Compound, Space group, Case, Theory, Result, measured
Au2MnAl, Fm-3m, -, r²SCAN, density ρ 12.25 g cm⁻³; signed distance to the hull of all other phases (positive above) 16 meV atom⁻¹; cohesive energy per atom 3.78 eV/atom; electronic density of states at the Fermi level N(EF) 0.36 per eV per atom, -
RbNiO2, I-42d, -, r²SCAN, density ρ 4.59 g cm⁻³; signed distance to the hull of all other phases (positive above) 80 meV atom⁻¹; cohesive energy per atom 4.02 eV/atom, -
Na2PdPtH6, Fm-3m, -, HSE, density ρ 6.17 g cm⁻³; signed distance to the hull of all other phases (positive above) 28 meV atom⁻¹, -
BaSeO3, P213, -, GGA-PBE, density ρ 4.38 g cm⁻³; signed distance to the hull of all other phases (positive above) 53 meV atom⁻¹; cohesive energy per atom 4.63 eV/atom, -
Mn3CoSi, P213, -, GGA-PBE, density ρ 7.31 g cm⁻³; signed distance to the hull of all other phases (positive above) 49 meV atom⁻¹; cohesive energy per atom 4.50 eV/atom; electronic density of states at the Fermi level N(EF) 0.98 per eV per atom, -
NiCo2O4, Imma, -, r²SCAN, density ρ 6.19 g cm⁻³; signed distance to the hull of all other phases (positive above) 15 meV atom⁻¹; cohesive energy per atom 4.92 eV/atom, "NiCo2O4 (spinel, Fd-3m): density = 6.015 g/cm³ (X-ray density)"
MgRuGe, P4/nmm, -, r²SCAN, density ρ 6.36 g cm⁻³; signed distance to the hull of all other phases (positive above) -104 meV atom⁻¹; cohesive energy per atom 4.33 eV/atom; electronic density of states at the Fermi level N(EF) 0.31 per eV per atom, -
LiZrNi2H5, P4/mmm, -, GGA-PBEsol, density ρ 5.18 g cm⁻³; electronic density of states at the Fermi level N(EF) 0.28 per eV per atom, -
MnFe2O2F4, Pnnm, -, r2SCAN+U+rVV10, density ρ 4.40 g cm⁻³; signed distance to the hull of all other phases (positive above) 17 meV atom⁻¹, -
AgMnCl3, Pm-3m, -, r2SCAN+U, density ρ 3.74 g cm⁻³; signed distance to the hull of all other phases (positive above) 245 meV atom⁻¹, -
Rh2Be17, P-6m2, -, GGA-PBE, density ρ 3.67 g cm⁻³; cohesive energy per atom 4.20 eV/atom; electronic density of states at the Fermi level N(EF) 0.03 per eV per atom, Rh2Be17 (phase not stated): density = 3.6 g/cm³ (X-ray density)
NaFeS2, R3m, -, r²SCAN, density ρ 3.21 g cm⁻³; signed distance to the hull of all other phases (positive above) 97 meV atom⁻¹; cohesive energy per atom 3.72 eV/atom, -
ErIr3B2, P6/mmm, -, GGA-PBE, density ρ 15.75 g cm⁻³; signed distance to the hull of all other phases (positive above) -37 meV atom⁻¹; electronic density of states at the Fermi level N(EF) 0.33 per eV per atom, "ErIr3B2 (C2/m): density = 16.16 g/cm³ (calculated from unit cell, X-ray diffraction)"
InGeTe3, R-3, -, r2SCAN+rVV10, density ρ 5.95 g cm⁻³; signed distance to the hull of all other phases (positive above) -39 meV atom⁻¹; cohesive energy per atom 3.11 eV/atom, -
La3Au3Bi4, I-43d, -, r2SCAN+rVV10, density ρ 11.10 g cm⁻³; signed distance to the hull of all other phases (positive above) -78 meV atom⁻¹; cohesive energy per atom 4.38 eV/atom, -
Sb2TeSe, P3m1, -, r2SCAN+rVV10, density ρ 6.18 g cm⁻³; signed distance to the hull of all other phases (positive above) 9 meV atom⁻¹; cohesive energy per atom 2.87 eV/atom, -
Ca5IrZn4, P-1, -, r²SCAN, density ρ 4.31 g cm⁻³; cohesive energy per atom 2.66 eV/atom; electronic density of states at the Fermi level N(EF) 0.68 per eV per atom, -
TiV2O5, Cc, -, r2SCAN+U, density ρ 4.54 g cm⁻³, "TiV2O5 (berdesinskiite, C2/c): density = 4.536 g/cm³ (from X-ray cell)"
BaAl2Si4, Cmc21, -, r2SCAN+D3, density ρ 3.31 g cm⁻³; signed distance to the hull of all other phases (positive above) 40 meV atom⁻¹; electronic density of states at the Fermi level N(EF) 0.068 per eV per atom, -
La2Hf2Ta2N5, R-3m, -, r²SCAN, density ρ 11.54 g cm⁻³; signed distance to the hull of all other phases (positive above) 43 meV atom⁻¹; cohesive energy per atom 7.03 eV/atom; electronic density of states at the Fermi level N(EF) 0.29 per eV per atom, -
CoFe3O6, R3, -, r2SCAN+U, density ρ 5.48 g cm⁻³; signed distance to the hull of all other phases (positive above) 42 meV atom⁻¹, -
NaCu2NbS4, Ama2, -, r2SCAN+rVV10, density ρ 3.44 g cm⁻³; signed distance to the hull of all other phases (positive above) 35 meV atom⁻¹; cohesive energy per atom 4.42 eV/atom, -
HgAuSBr, P21/m, -, r²SCAN, density ρ 7.38 g cm⁻³; signed distance to the hull of all other phases (positive above) 54 meV atom⁻¹; cohesive energy per atom 2.33 eV/atom, -
MoPt2Zn, P4/mmm, spin-paired calculation, r²SCAN, density ρ 15.61 g cm⁻³; cohesive energy per atom 5.06 eV/atom; electronic density of states at the Fermi level N(EF) 0.57 per eV per atom, -
Zr6FeSb2, P-62m, no spin, r²SCAN, density ρ 7.35 g cm⁻³; cohesive energy per atom 5.40 eV/atom; electronic density of states at the Fermi level N(EF) 0.926 per eV per atom, -
CoF4, Fdd2, -, r2SCAN+U, density ρ 3.84 g cm⁻³, -
KInSn2, I-42d, -, r²SCAN, density ρ 5.01 g cm⁻³; signed distance to the hull of all other phases (positive above) 19 meV atom⁻¹; cohesive energy per atom 2.70 eV/atom, -
Ba2CoSbO6, I4/mmm, -, r²SCAN, density ρ 6.84 g cm⁻³; cohesive energy per atom 5.04 eV/atom, -
SrAg6O8, Fm-3m, -, r2SCANh, density ρ 5.76 g cm⁻³, -
Cs2LiCrCl6, P-3m1, -, r2SCAN+U+rVV10, density ρ 3.41 g cm⁻³; signed distance to the hull of all other phases (positive above) -29 meV atom⁻¹, -
Cs2CoSiO5, Aem2, -, r²SCAN, density ρ 4.01 g cm⁻³; signed distance to the hull of all other phases (positive above) 97 meV atom⁻¹; cohesive energy per atom 4.76 eV/atom, -
ErCo2B2, Fddd, -, GGA-PBE, density ρ 8.57 g cm⁻³; signed distance to the hull of all other phases (positive above) 55 meV atom⁻¹; electronic density of states at the Fermi level N(EF) 0.44 per eV per atom, -